First-principles data

## low-density a-InGaZnO₄ (ρ = 5.53 g/cm³), O atom (bonded to 3 In and 1 Ga; to 3 In without the defect; 3.59 Å from the defect) at interstitial H (charge -1; as H on metal; nearest metals Zn at 1.6 Å, Zn at 1.7 Å, In at 3.2 Å, In at 3.4 Å and Zn at 3.4 Å)
r²SCAN results
remark: not checked against measurements; a learned potential made the glass; usually not the lowest form at this charge; without the cell's charged background, about 0.2 eV higher per unit of positive charge; with the core hole its sign may differ
initial-state oxygen 1s core-electron binding energy minus its mean value in the film without defects: 0.15 eV
O 1s binding energy shift in the initial-state approximation, relative to the same atom without the defect: 0.26 eV